[r²SCAN] Au₃Ag₂In₄ in P3m1, #156: formation energy per atom = -0.2 eV/atom
[r²SCAN] InSbS in Cm, #8 (remark: doubtful: it includes the strain energy of another functional's geometry): formation energy per atom = -0.4 eV/atom
[GGA-PBEsol] ZrAu in P4/nmm, #129: formation energy per atom = -0.6 eV/atom
[LDA] TiWNiCu in P4mm, #99 (remark: doubtful: it includes the strain energy of another functional's geometry): formation energy per atom = 0.0 eV/atom
[rev-vdW-DF2] TiBrCl in Cm, #8 (remark: doubtful: it relaxed to a cell whose proportions differ from the given one's by over 8%): formation energy per atom = -1.6 eV/atom
[LDA] Ag₂HgGeTe₃S in P1, #1 (remark: doubtful: it includes the strain energy of another functional's geometry): formation energy per atom = -0.1 eV/atom
[AM05] Sn2Ge6Se3Te5 in Pm: formation energy per atom = -0.2 eV/atom
[PBEsol+D3(BJ)] SnGe4SiN8 in F-43m: formation energy per atom = -0.3 eV/atom
[HSE] YAgCu in I4mm, #107 (remark: doubtful: it includes the strain energy of another functional's geometry): formation energy per atom = -0.3 eV/atom
[r2SCAN-L] Mg₃ZnAl in C2/m, #12 (remark: doubtful: it includes the strain energy of another functional's geometry): formation energy per atom = 0.0 eV/atom
[LDA] ZrSc₂Ir₆Co₃ in C2/m, #12 (remark: doubtful: it includes the strain energy of another functional's geometry): formation energy per atom = -0.5 eV/atom
[LDA] Zr3Pd2NiAl3 in P-62m (remark: doubtful: it includes the strain energy of another functional's geometry): formation energy per atom = -0.7 eV/atom
[MACE-MPA-0 (machine-learned potential)] CaLu₂O₄ in Cmcm, #63: formation energy per atom = -3.6 eV/atom
[GGA-PBEsol] Al2Si2O7 in P21/c: formation energy per atom = -2.9 eV/atom [experiment: Al2Si2O7 (metakaolinite): formation enthalpy = -792.7 kcal/mol, or -3.125 eV/atom (298 K)]
[r²SCAN] FeGeOSe in Pca21, sheet, 1 layer (remark: not the ground state; doubtful: it includes the strain energy of another functional's geometry): formation energy per atom = -0.6 eV/atom
[LDA] Hf3S5Te in P31m (remark: doubtful: it includes the strain energy of another functional's geometry): formation energy per atom = -1.5 eV/atom
[HSE] K2PdTe2 in Cmc21: formation energy per atom = -1.0 eV/atom
[HSE] Sc2V2GeSi in P4mm: formation energy per atom = -0.7 eV/atom
[HSE] Sc₂MnRh₃ in Cmmm, #65 (remark: doubtful: it includes the strain energy of another functional's geometry): formation energy per atom = -1.1 eV/atom
[r²SCAN] Nb₆SnPb in Pm3̄, #200: formation energy per atom = -0.1 eV/atom
[GGA-PBEsol] Sn₂LaBi₃Pb₂O₁₂ in R3, #146: formation energy per atom = -1.6 eV/atom
[GGA-PBEsol] Al₆P₅As in C2, #5: formation energy per atom = -0.6 eV/atom
[r²SCAN] Zn₄SiGe₃As₈ in C2, #5: formation energy per atom = -0.2 eV/atom
[OFR2] CoAuCuSn₃ in P3̄m1, #164 (remark: doubtful: it includes the strain energy of another functional's geometry): formation energy per atom = -0.1 eV/atom
[r²SCAN] InAl3As2Sb2 in Cmm2: formation energy per atom = -0.4 eV/atom
[r²SCAN] La4Hf2TiO12 in R-3: formation energy per atom = -3.8 eV/atom
[LDA] Cu₄PdO₈ in F4̄3m, #216 (remark: doubtful: it includes the strain energy of another functional's geometry): formation energy per atom = -0.4 eV/atom
[SevenNet-0 (machine-learned potential)] Ta₄Pt₄Si₃Ge in Pm, #6: formation energy per atom = -0.7 eV/atom
[r²SCAN] YScSb in P4/nmm, #129: formation energy per atom = -1.0 eV/atom
[PET-OMat-S (machine-learned potential)] Hf₅Fe₄Al in P4/mmm, #123: formation energy per atom = -0.3 eV/atom
[PET-OMAD-S (machine-learned potential)] YGeS in P4/nmm, #129: formation energy per atom = -1.5 eV/atom
[SOGGA] NbAu₂Zn₃ in P4/mmm, #123 (remark: doubtful: it includes the strain energy of another functional's geometry): formation energy per atom = -0.2 eV/atom